Calculated properties

r²SCAN predicts that a (010)-oriented surface of Sc6Zn5Si in Cmmm (14.0 Å slab) has an electron work function of 3.97 eV.

PBEsol predicts that a (11-20)-oriented surface of ordered In0.6Al0.4Sb in R3m (4.5 Å slab) has an E_vac − E_CBM of 3.78 eV.

HSE12s gives VMo3Ga2C2 in P3m1 a N(E) within ~0.4 eV of E_F of 0.465 states/eV per atom.

PBEsol gives Y2ScIn3Se6 in C2/m (remark: doubtful: the gap is so narrow that the bands may be inverted) an electron effective mass m* of 0.65 m_e.

PBEsol gives a (001)-oriented surface of Ti5Ru6As in Immm (6.4 Å slab) a surface energy γ of 2.93 J/m^2.

PET-OMat-S (machine-learned potential) gives a (100)-oriented surface of TaIrNiZn in I-4m2 (5.8 Å slab) a surface energy γ of 2.22 J/m^2.

PBEsol gives Sc4Pb3Ge5 in Cm an average distance from Ge to its 8 nearest neighbors of 2.945 Å and an average distance from Pb to its 8 nearest neighbors of 2.971 Å.

r²SCAN+D3(BJ) gives a (010)-oriented surface of copper metagermanate in P21/c (13.5 Å slab) a largest local spin magnetic moment μ_spin of 0.690 Bohr magnetons.

HSEsol predicts that a neutral Sb vacancy (8-fold site) in RbMg4Sb3 in R-3m (32-atom cell) has a largest local spin magnetic moment μ_spin of 0.021 Bohr magnetons.

LDA predicts that the In(Ge) defect (site 2 of 8) in Co3Ni5Ge8 in Pm (1 of 16 replaced) (remark: doubtful: it includes the strain energy of another functional's geometry) has an energy of substitution of 0.97 eV.

HSE06 gives Zn substituting for Li (site 2 of 2) in CsLi2YBr6 in P1 (1 in 6) a unit-cell parameter a of 7.317 Å, a cell length b of 7.768 Å, a c-axis length of 8.085 Å, an average of the 4 shortest interatomic distances from the doping site of 2.789 Å and a volume change per atom of 2.204 %.

r²SCAN+rVV10 predicts that the (010) surface of La2AgSi in P21/m (8.8 Å film) has a surface energy γ of 1.11 J/m^2.